crystal, space group, case, method, remark, result
4H-silicon carbide, #186, "fluorine–boron complex (Fᵢ–B_Si), 4H polytype, charge -1, spin 1/2, on the quasi-cubic site of Si, about C1 symmetry, nucleus: B with 1 F at 1.39 Å and 3 C at 1.71 to 1.72 Å, part of the defect, 3.22 Å from the atom with the most spin", HSE06, this charge is never the stable one; in a test radical the isotropic part was over 25% off the all-electron value, ¹¹B isotropic HFCC 3.10 MHz; ¹¹B anisotropic hyperfine constant b (A∥ = a + 2b) 2.49 MHz
h-boron nitride, -, "vacancy–carbon complex (V_N–C_N), at the measured lattice, charge +1, spin 1/2, about Cs symmetry, nucleus: B with 2 N at 1.40 to 1.41 Å, 2.85 Å from the atom with the most spin", PBEsol on HSE06 geometries, -, ¹¹B isotropic HFCC -3.57 MHz; ¹¹B anisotropic hyperfine constant b (A∥ = a + 2b) 0.50 MHz; ¹¹B nuclear quadrupole coupling eQV_zz/h -3.72 MHz; ∫(ρ↑ − ρ↓) dV over the atom's Voronoi cell -0.001 electrons